DFT results

rev-vdW-DF2 gives In2Te2S3 (C2/m) a formation energy of -0.31 eV per atom.
r2SCAN predicts that a (100) slab of Al$_2$GaInP$_4$ (I$\bar{4}$2m) (8.4 Å thick) has an ionization potential of 5.56 eV.